R-3m La2GeI2(0001) on C2/m Ga4GeO8(20-1) | r2SCAN+rVV10 with HSE06 band edges | valence-band edge of the film above that of the substrate 4.13 eV | conduction-band edge of the film above that of the substrate 0.52 eV
interface between AgMg(110) and FeB-type ZrSi(210) | r2SCAN+rVV10 | work of interfacial separation per unit area 2.11 J/m2 | work of adhesion (lesser of the work of separation and twice the metal surface energy) 2.11 J/m2 | equilibrium contact angle 20 degrees | interfacial distance 1.96 Å
monoclinic Y2SiO5(10-1)/tetragonal ScVO4(100) heterojunction | r2SCAN+rVV10 with HSE06 band edges | valence-band edge of the film above that of the substrate 0.45 eV | conduction-band edge of the film above that of the substrate 2.87 eV
junction between AgTaO3 and BaTiO3 (substrate: AgTaO3(001)) | a dielectric-dependent hybrid with spin–orbit coupling | valence-band edge of the first layer above that of the second layer 0.253 eV | computed band gap Eg of the first layer 3.324 eV | computed band gap Eg of the second layer 3.197 eV
YH2/6H-SiC(0001) contact | r2SCAN | γ_int 1.52 J/m2
Fm-3m TiC(100) on P63mc GaN(10-10) | r2SCAN+rVV10 | d_min (film–substrate) 1.55 Å | interfacial dipole shift 0.19 eV
Zr3Ir on an Al2O3 substrate | r2SCAN (remark: a learned potential made the glass; this method failed a lab check: effective work function on HfO₂) | effective workfunction Φ_eff 3.600 eV
P63mc ZnO(10-10) on I-42d CdGeAs2(100) | r2SCAN+rVV10 | interface separation energy 1.04 J/m2 | d_min (film–substrate) 1.78 Å | interfacial dipole shift 0.40 eV
CoSi2(111) contact to single-layer ZrSe2 | r2SCAN+rVV10 with HSE06 band edges (remark: this method failed a lab check: a barrier's change between two contacts, against spectra) | Schottky barrier height for electrons 0.304 eV | Schottky barrier height for holes 0.739 eV
amorphous Ta0.9Hf0.1O2.45 on monolayer MoS2 | dielectric-dependent PBE0 (remark: a learned potential made the glass; this method failed its lab check) | computed band gap of the dielectric 5.626 eV
junction between ZnTe and AlAs1−xSbx (x = 0.8125) (substrate: GaSb(110)) | HSE06 with spin–orbit coupling (remark: this method failed a lab check: barrier for electrons) | conduction-band edge of the second layer above that of the first layer -0.130 eV
TiOs/β-Ga2O3(010) contact | r2SCAN with HSE06 band edges (remark: this method failed its lab check) | Schottky barrier height for electrons 0.02 eV | Schottky barrier height for holes 4.17 eV
SixZr1−xO2 (x = 0.9)/GaAs | r2SCAN with hybrid band edges (remark: a learned potential made the glass; this method failed its lab check) | conduction band offset (barrier for electrons) 3.791 eV | valence band offset (barrier for holes) 4.368 eV
YIr/AlGaN2(0001) contact | r2SCAN | γ_int 0.99 J/m2
interface between Sb(0001) and fluorite-type CoSi2(110) | r2SCAN+rVV10 | work of interfacial separation per unit area 1.28 J/m2 | equilibrium contact angle 0 degrees | interfacial distance 2.17 Å
Pmc21 ScAlN2(110) [wurtzite (10-10)] on Pm-3m PbTiO3(110) | r2SCAN+rVV10 | interface separation energy 1.78 J/m2 | d_min (film–substrate) 1.79 Å | interfacial dipole shift 0.12 eV